Calculated properties

CaScTeSe in R3m
functional: PET-OMat-S (machine-learned potential)
C44: 43.59 GPa
ν_H: 0.252
polycrystalline P-wave velocity: 4.516 km/s
speed of sound (shear waves, polycrystal): 2.601 km/s
Debye temperature from elastic constants: 291.1 K

BaO in P6_3/m, #176
functional: PET-MAD-S 1.6 (machine-learned potential)
average volume per atom: 30.9 Å^3/atom

SrCu in R-3m, #166
functional: vdW-DF-C09
D(E) averaged from about 0.2 eV below to about 0.2 eV above E_F: 0.490 states/eV per atom
Fermi velocity averaged over the Fermi surface: 5.303 10⁵ m/s

Zn5NiO6 in C2/m, +1.5% shear strain between [100] and [010]
functional: HSE06
theoretical electronic band gap: 2.68 eV

CaMgO2 in Pmmn, #59, biaxial ε_∥ = +2.4%, (001) plane
functional: HSE06+BSE
BSE refractive index at 589 nm: 1.964

KTiO3 in C2/m, #12
functional: HSE06
theoretical minimum direct band gap: 3.555 eV

Cu2In2STe3 in C2, #5
functional: r²SCAN
average volume per atom: 27.8 Å^3/atom

AuCd5 in P-62m, #189, lattice parameters set to AuAg5 values
functional: PBEsol
basal-plane ρ_e-ph at 300 K: 4.499 μΩ cm
phonon contribution to the c-axis resistivity at 300 K: 2.998 μΩ cm
EPC constant λ: 0.174
electronic mean free path at T = 300 K: 32.81 nm

PbMg3SSe3 in Pmm2, #25
functional: GLLB-SC
m_e*: 0.54 m0

Sn2SiC in P3m1, #156
functional: mBEEF
D(E) averaged from about 0.2 eV below to about 0.2 eV above E_F: 0.105 states/eV per atom

MgCaAuAg in F-43m, #216
functional: HSE06
average volume per atom: 21.6 Å^3/atom

Cd4Mg3Se2Te5 in R3m, #160
functional: revPBE0
theoretical minimum direct band gap: 2.172 eV

In4P2AsSb in P-4m2, #115
functional: PBE0
theoretical minimum direct band gap: 1.225 eV

NiAl4Si in P4/mmm, #123
functional: PET-OMat-S (machine-learned potential)
C44: 43.88 GPa
ν_H: 0.313
polycrystalline P-wave velocity: 6.651 km/s
speed of sound (shear waves, polycrystal): 3.471 km/s
Debye temperature from elastic constants: 453.9 K

HfPt2Si2 in I4/mmm, #139
functional: MACE-MPA-0 (machine-learned potential)
remark: without LO-TO splitting
highest Γ-point phonon frequency: 502 cm^-1

ZnCd3At8 in P-3m1, #164
functional: rVV10
m_e*: 0.09 m0

Ag4TeSe5 in I4/m
functional: HSE06
heat of formation: -0.02 eV atom⁻¹

MgMoO4 in I4_1/amd, #141
functional: rVV10
m_e*: 1.66 m0

Mg3Y2Sc in P4/mmm
functional: HSE06
softest optical mode frequency at q = 0 (negative if unstable): 92.43 cm^-1

Pb4SO3 in Pm
functional: rVV10
m_e*: 0.49 m0

In2GaN3 in Pm
functional: GFN1-xTB (tight binding)
Debye temperature from elastic constants: 327.7 K

Pd5Zn in Cmmm
functional: r²SCAN
remark: without LO-TO splitting
highest Γ-point phonon frequency: 216 cm^-1

Ag2SbTe in P-6m2, #187
functional: r²SCAN+SOC
remark: doubtful
Fermi velocity averaged over the Fermi surface: 7.318 10⁵ m/s

W2V3MoCr2 in I4mm
functional: HSE06
average volume per atom: 13.5 Å^3/atom